Computed values

The band of the rock of CH3 bonded to N (the 2nd highest in wavenumber of 4 such; one mode per cell) at the reacting site after the step SiMe3(NMe2) → SiMe3* + NMe2* on pristine Mo(110) (cell area 1.1 nm²) was studied in r2SCAN+rVV10 (remark: not checked against measurements; the product may have lower forms), where its out-of-plane IR intensity per cell equals 0.0 km/mol.

The band of the umbrella of SiH3 bonded to Si (one mode per cell) at the reacting site after the step Si2H6(g) → Si2H5* + H* (at two neighbouring top atoms (bare Si and bare Si)) on otherwise H-covered Si(111) (1.2 nm² cell) was studied in r2SCAN+rVV10 (remark: not checked against measurements; the product may have lower forms), where its out-of-plane IR intensity per cell equals 41 km/mol.

Within r2SCAN+rVV10, the band of the bend of OH bonded to Si (mixed with the Si-O stretch of OH bonded to Si; motion of the slab's own bonds; the higher in wavenumber of 2 such; 2 modes per cell) at the reacting site before the step O-SiMe3* + ZrCl4 → O-ZrCl3* + SiMe3Cl (earlier: SiMe3(NMe2) binds at O-H and loses NMe2 as HNMe2) on OH-terminated α-cristobalite SiO2(101) with 4.9 single Si-OH groups per nm² (cell area 1.6 nm²) (remark: not checked against measurements) is found to have an out-of-plane IR intensity per cell of 0.5 km/mol.

Within rev-vdW-DF2, the band of the Zn-O stretch of OH bonded to Mo and Zn (one mode per cell) at the reacting site after the step O-H* + MoO2Cl2 → O-MoO2Cl* + HCl on (0001) facet of hexagonal wurtzite ZnO hydroxylated to 5.6 bridging OH sites per nm² (cell area 1.1 nm²) (remark: not checked against measurements; the slab has an unscreened polarization field; the product may have lower forms) is found to have an out-of-plane IR intensity per cell of 4.1 km/mol.

Within r2SCAN+rVV10, the band of the bend of OH bonded to two Hf (the 4th highest in wavenumber of 4 such; one mode per cell) at the reacting site after the step O-H* + MoO2Cl2 → O-MoO2Cl* + HCl on amorphous HfO2 with 6.7 OH per nm² (1.2 nm² cell) (remark: not checked against measurements; one small patch, and a learned potential made the glass; the product may have lower forms) is found to have an out-of-plane IR intensity per cell of 4.5 km/mol.

The band of the S-H stretch of weakly hydrogen-bonded SH bonded to Si and Zn (one mode per cell) at the reacting site after the step S-H* + SiMe3(NMe2) → S-SiMe3* + HNMe2 on zinc-blende ZnS(110), with one H2S for each top Zn, a third of them split into SH and H (1.2 nm² cell) was studied in GGA-PBEsol (remark: not checked against measurements; the product may have lower forms; rough, from few k-points), where its IR intensity per cell summed over both in-plane directions equals 500 km/mol.

Within GGA-PBEsol, the band of the antisymmetric C-H stretch of CH3 bonded to N (the higher in wavenumber of 2 such; one mode per cell) at the reacting site before the step N-Hf(NH2)(NEtMe)2* + NH3 → N-Hf(NH2)2(NEtMe)* + HNEtMe (earlier: Hf(NEtMe)4 binds at N-H and loses NEtMe as HNEtMe, then NH3 replaces the grafted group's NEtMe with NH2, releasing HNEtMe) on β-Si3N4(0001) with 6.0 NH2 and 6.0 NH per nm² (1.5 nm² cell) (remark: not checked against measurements; rough, from few k-points) is found to have an IR intensity per cell summed over both in-plane directions of 16 km/mol.

The band of the Ir-C stretch of CH2 bonded to C and Ir (mixed with the skeletal bend at CH2 bonded to two C; one mode per cell) at the reacting site after the step Ru(EtCp)2 → C14H17Ru* + H* (Ru(EtCp)2 dissociates at a C-H bond of an ethyl's CH3) on pristine Ir(111) (cell area 1.0 nm²) was studied in r2SCAN+rVV10 (remark: not checked against measurements; the product may have lower forms), where its out-of-plane IR intensity per cell equals 0.0 km/mol.

Within r2SCAN+rVV10, the band of the Si-H stretch of SiH2 bonded to two O (the higher in wavenumber of 2 such; one mode per cell) at the reacting site after the step O-H* + O-SiH2(NEt2)* → (O)2SiH2* + HNEt2 (earlier: SiH2(NEt2)2 binds at O-H and loses NEt2 as HNEt2) on amorphous InGaZnO4 with 6.9 OH/nm² (cell area 1.2 nm²) (remark: not checked against measurements; one small patch, and a learned potential made the glass; the product may have lower forms) is found to have an out-of-plane IR intensity per cell of 110 km/mol.

Within rev-vdW-DF2, the band of the rock of CH3 bonded to Si (the higher in wavenumber of 2 such; 3 modes per cell) at the reacting site after the step SiMe3(NMe2) → SiMe3* + NMe2* on pristine Cu(100) (cell area 1.0 nm²) (remark: not checked against measurements; the product may have lower forms) is found to have an out-of-plane IR intensity per cell of 47 km/mol.

Within rev-vdW-DF2, the band of the bend of OH bonded to Hf and Si (2 modes per cell) at the reacting site after the step O-H* + HfCl4 → O-HfCl3* + HCl on 4H-SiC(0001), with one OH on each top Si atom (1.0 nm² cell) (remark: not checked against measurements; an idealized termination; the product may have lower forms) is found to have an out-of-plane IR intensity per cell of 140 km/mol.

Within r2SCAN+rVV10, the band of the in-plane vibration of H bonded to three Ru (the lower in wavenumber of 2 such; one mode per cell) at the reacting site after the step NH3 → NH2* + H* (NH3 dissociates at a bond to H) on pristine Ru(0001) (cell area 1.0 nm²) (remark: not checked against measurements; the product may have lower forms) is found to have an out-of-plane IR intensity per cell of 0.0 km/mol.